KNaAg2Se2 (space group Cm)
functional: PBE+D3
harmonic mean of the directional hole effective masses: 0.695 m0

rhombohedral ordered HgS<sub>0.2</sub>Se<sub>0.8</sub> (space group R3m), (11-20) face, 4.3 Å thick film
functional: r2SCAN
ionisation energy: 5.5 eV

BiAs3Sb4Se6Te6 (space group Pm)
functional: PBE+D3(BJ)
density: 6.548 g/cm^3
average nearest-neighbor distance: 2.850 Å
lattice parameter a: 7.050 Å
length of lattice vector b: 4.074 Å
lattice parameter c: 19.22 Å
conventional unit cell angle β: 97.12 °

Fe6Ni2As3P (space group Pm)
functional: MACE-MPA-0 (machine-learned potential)
bulk modulus B: 134 GPa

monoclinic ordered SnS<sub>1.75</sub>Se<sub>0.25</sub> (space group Pm), As-on-S substitution (As<sub>S</sub>) (site 7 of 7), site fraction 1/14
functional: PBE+D3
remark: doubtful: it includes the strain energy of another functional's geometry
substitution energy E<sub>sub</sub>: 1.7 eV

trigonal Cd<sub>6</sub>S<sub>3</sub>TeSe<sub>2</sub> (space group P31m)
functional: PBE
volume: 29 Å³/atom

tetragonal WSi2 (space group I4/mmm), (110) surface, 6.9 Å film
functional: PW91
DOS near E<sub>F</sub> (about ±0.2 eV): 0.720 states/eV per atom

orthorhombic ordered Sc<sub>0.5</sub>In<sub>0.5</sub>N (space group Cmmm), (010) face, 18.3 Å thick film
functional: PBE
CBM depth below vacuum: 3.5 eV

tetragonal Hf<sub>2</sub>TiC<sub>3</sub> (space group I4/mmm), (001) face, 13.5 Å thick film
functional: PBEsol
remark: doubtful
WF: 4.1 eV

orthorhombic WTi<sub>3</sub>Si<sub>4</sub> (space group Pmm2), Sc-on-Ti substitution (Sc<sub>Ti</sub>) (site 1 of 3), site fraction 1/12
functional: r2SCAN+rVV10
DOS near E<sub>F</sub> (about ±0.4 eV): 0.522 states/eV per atom

trigonal ordered PtSe<sub>1.5</sub>Te<sub>0.5</sub> (space group P3m1), isolated sheet, layer count 2
functional: PBE+D3(BJ)
remark: doubtful
DOS near E<sub>F</sub> (about ±0.2 eV): 0.239 states/eV per atom

tetragonal Ba<sub>2</sub>FeTaO<sub>6</sub> (space group P4/mmm), H-on-O substitution (H<sub>O</sub>) (next to 2 Fe), x_H = 16.7%
functional: LDA
DOS near E<sub>F</sub> (about ±0.4 eV): 0.358 states/eV per atom
DOS spin polarization near E<sub>F</sub>: -54.97 %

tetragonal AgPt (space group P4/mmm)
functional: r2SCAN
polycrystalline shear modulus in the Voigt-Reuss-Hill approximation: 42.83 GPa
E<sub>VRH</sub>: 118.7 GPa
polycrystalline Poisson's ratio ν (Hill average): 0.386
polycrystalline longitudinal sound velocity: 3.850 km s⁻¹
transverse wave speed c<sub>T</sub> in a polycrystalline solid: 1.661 km s⁻¹
θ<sub>D</sub> from elastic constants: 220.8 K

cubic CeZrNi<sub>4</sub> (space group F-43m), vanadium-on-Zr substitution, site fraction 1/4
functional: MACE-MPA-0 (machine-learned potential)
substitution energy E<sub>sub</sub>: 0.7 eV

Li4NH, (001) film, about 10 Å thick
functional: PBE0@PBE
computed E<sub>g</sub>^dir: 2.771 eV

triclinic Sn<sub>2</sub>SiGeO<sub>8</sub> (space group P1)
functional: PBE+D3
conduction-band effective mass: 0.58 m0